Computed values

| compound | symmetry | system | functional | result | experiment |
|---|---|---|---|---|---|
| CaAl2As2 | P63/mmc | - | HSEsol | formation energy -0.80 eV/atom | - |
| Ti₃Ga₃La₅O₁₈ | C2/m, #12 | - | DFT-HSE06 | density 6.34 g/cm³; energy above competing phases 37 meV/atom | - |
| Be₂Cd₅O₇ | Cc, #9 | - | DFT-r2SCAN | shear modulus 35 GPa; Young's modulus 96 GPa | - |
| GaBe₂HgCuTe₅ | P2₁, #4 | - | DFT-HSE06 | theoretical band gap 1.61 eV | - |
| Ta₂MgN₃ | P6₃/mcm, #193 | - | DFT-HSE06 | theoretical least direct gap 0.16 eV | - |
| Mg₂BiLi₃O₆ | C2/m, #12 | neutral O vacancy, O-rich | r2SCAN+rVV10 | formation energy 2.92 eV | - |
| Na2Pd6SiH | Fm-3m | - | DFT-r2SCAN | formation energy -0.33 eV/atom | - |
| Ir8Pt3Hg3CdGa3Al6 | Pmm2 | - | DFT-r2SCAN | density 14.63 g/cm³; cohesive energy 5.11 eV/atom; states at Fermi level 0.228 per eV per atom | - |
| (011)-oriented TcY₆CaSi₈O₂₈ surface | P1, #1 | - | DFT-r2SCAN | surface energy 1.21 J/m2 | - |
| KLaSiO4 | Pnma | - | DFT-HSE06 | theoretical least direct gap 6.48 eV | - |
| CuBS₂ | P2₁/c, #14 | - | r2SCAN+rVV10 | formation energy -0.34 eV/atom | - |
| Cu₄BaNaKO₈ | Fmm2, #42 | - | r2SCAN+U | volume 14.6 Å³/atom | - |
| GaCuSi₂As₄ | I4̄2m, #121 | - | DFT-HSE06 | theoretical least direct gap 0.78 eV; theoretical band gap with spin-orbit coupling 0.51 eV | - |
| YZnAsS | P3m1 | - | HSE06+D3 | net magnetic moment 0.00 μB/atom | - |
| BiAgI₄ | P4₁22, #91 | H at an interstitial site | the study of a defect (r2SCAN+rVV10, against HSE06's band edges) | defect's formation energy in mid-gap, under the growth that favours it 1.89 eV; formation energy of interstitial H⁺ at the valence-band top 0.44 eV | - |
| N₈O₁₆P₈BrF₄₇ | Amm2, #38 | - | HSE06+D3 | theoretical band gap with spin-orbit coupling 2.75 eV; density 2.52 g/cm³; energy above competing phases 28 meV/atom | - |
| MoCd₈Hg₃S₁₂ | P1, #1 | - | r2SCAN+rVV10 | density 5.52 g/cm³; energy above competing phases 167 meV/atom; cohesive energy 2.85 eV/atom; states at Fermi level 0.05 per eV per atom | - |
| Sn₄AgPt₃ | Cmce, #64 | - | DFT-r2SCAN | shear modulus 41 GPa; Young's modulus 110 GPa | - |
| ZrTeO₅ | C2/c, #15 | - | DFT-r2SCAN | density 5.61 g/cm³; energy above competing phases -31 meV/atom; cohesive energy 5.33 eV/atom | - |
| AlInCu₂Se₂S₂ | P1, #1 | - | DFT-r2SCAN | volume 21.3 Å³/atom | - |
| ZnRh₂Co | Fm3̄m, #225 | - | DFT-r2SCAN | bulk modulus 209 GPa | - |
| Ti2TaC3 | Immm | - | DFT-r2SCAN | net magnetic moment 0.00 μB/atom | - |
| (221)-oriented AlNiCu₂ surface | P4/mmm, #123 | spin-restricted | DFT-r2SCAN | work function 4.63 eV | - |
| SiC3 | I-42d | - | DFT-r2SCAN | binding energy of a hydrogen-like donor 73.3 meV; orbital radius of a hydrogen-like donor 11.6 Å; static permittivity that screens a point charge 8.4 | - |
| Y₂GeWO₈ | I4̄m2, #119 | - | DFT-r2SCAN | volume 13.8 Å³/atom | - |
| Ge₇Se₁₂F₄ | P4̄, #81 | - | HSE06+D3 | net magnetic moment 0.00 μB/atom | - |
| Ti₄BaO₉ | Pmmn, #59 | - | DFT-HSE06 | theoretical band gap 4.49 eV | band gap = 3.7 eV |
| (100)-oriented Mo₃N surface | Amm2, #38 | - | DFT-r2SCAN | surface energy 2.09 J/m2 | - |
| Mg3Sc6Hf2Te16 | R3m | - | DFT-HSE06 | theoretical band gap 0.93 eV | - |
| D022 Al₃Hf | - | - | DFT-r2SCAN | volume 17.0 Å³/atom | - |
| PaBa₂Sb₃ | C2/m, #12 | - | r2SCAN+rVV10 | formation energy -1.07 eV/atom | - |
| Fe3Ge | Pm-3m | (110) surface | DFT-r2SCAN | work function 4.03 eV | - |